First-principles data

Boltzmann equation in PET-MAD, on a structure that the potential relaxed and DFT didn't, with Au's mass set to 28 gives rhombohedral Au6HgP6Si22 (R-3) (temperature: 300, mass of: Au, mass: 28.0) a MLP-BTE ratio of four-phonon to total scattering for heat-conducting modes at room temperature, with the mass of one atomic species altered of 9.0 %, a κ-weighted median phonon MFP at room temperature with mass substitution on one element (Boltzmann transport, ML force field) of 105.6 nm, a κ_lat(300 K) along the a axis from the BTE with MLIP force constants and mass substitution on one element of 13.62 W/m·K, a b-axis lattice thermal conductivity κ_lat at room temperature with mass substitution on one element (machine-learned interatomic potential, phonon BTE) of 13.62 W/m·K and a κ_lat,c (300 K, BTE, ML potential, mass substitution on one element) of 18.52 W/m·K.

Boltzmann equation in PET-MAD, on a structure that the potential relaxed and DFT didn't, with Pt's mass set to 72.6 gives trigonal Ge2O18PtSr3Te3 (P312) (temperature: 300, mass of: Pt, mass: 72.6) a MLP-BTE ratio of four-phonon to total scattering for heat-conducting modes at room temperature, with the mass of one atomic species altered of 3.6 %, a κ-weighted median phonon MFP at room temperature with mass substitution on one element (Boltzmann transport, ML force field) of 28.3 nm, a κ_lat(300 K) along the a axis from the BTE with MLIP force constants and mass substitution on one element of 8.62 W/m·K, a b-axis lattice thermal conductivity κ_lat at room temperature with mass substitution on one element (machine-learned interatomic potential, phonon BTE) of 8.62 W/m·K and a κ_lat,c (300 K, BTE, ML potential, mass substitution on one element) of 3.93 W/m·K.

Boltzmann equation in PET-MAD, on a structure that the potential relaxed and DFT didn't, with Cu's mass set to 149 gives rhombohedral Co7Cu13Mg3O26Pt3 (R3) (temperature: 300, grain: 50, mass of: Cu, mass: 149.0) a MLP-BTE ratio of four-phonon to total scattering for heat-conducting modes at room temperature, with the mass of one atomic species altered of 10.2 %, a κ-weighted median phonon MFP at room temperature with mass substitution on one element (Boltzmann transport, ML force field) of 342.2 nm, a κ_lat(300 K) along the a axis from the BTE with MLIP force constants and mass substitution on one element of 16.56 W/m·K, a b-axis lattice thermal conductivity κ_lat at room temperature with mass substitution on one element (machine-learned interatomic potential, phonon BTE) of 16.56 W/m·K, a κ_lat,c (300 K, BTE, ML potential, mass substitution on one element) of 33.65 W/m·K and a mean LTC at room temperature and 50 nm grain size from BTE calculations with a machine-learned force field after changing the mass of one element of 5.32 W/m·K.